First-principles data

InGaB2N4 (I-42m) by HLE17 → electron effective mass 0.28 m₀
Mg2Cs2PAs (P4mm, tetragonal) by mBEEF → formation energy from the elements -0.75 eV per atom
MgGeO3 (R32) by DFT (LDA) → incompressibility 198 GPa; vs expt.: MgGeO3 (ilmenite, R-3): bulk modulus = 187 GPa (cubic-anvil XRD)
PtSnTiSe6 (P312, trigonal), at 3 GPa by r2SCAN+rVV10 → change in cell volume -8.080 %
dicobalt carbide (Co2C) (Pnnm, orthorhombic), -2.25% biaxial strain in the (001) plane by DFT (LDA) → density of states within about 0.2 eV of the Fermi energy 0.881 states/eV per atom
Sn3La6O2 (I4/mmm, tetragonal) by MACE-MPA-0 (machine-learned potential) → C44 20.96 GPa, Poisson's ratio (Voigt–Reuss–Hill average) 0.304, aggregate compressional wave velocity VP 3.603 km/s, S-wave velocity of the polycrystalline material 1.911 km/s, ΘD (elastic) 206.2 K
TaRh2B4 (Immm), +1.5% uniaxial strain along [001], other dimensions held by SOGGA11 → density of states within about 0.2 eV of the Fermi energy 0.234 states/eV per atom, E(ε) − E(0) 3.049 meV/atom, uniaxial normal stress (compression negative) 6.899 GPa
Ga2ZnIr2Mg (P-3m1, trigonal) by DFT (LDA) → calculated bandgap energy 0.00 eV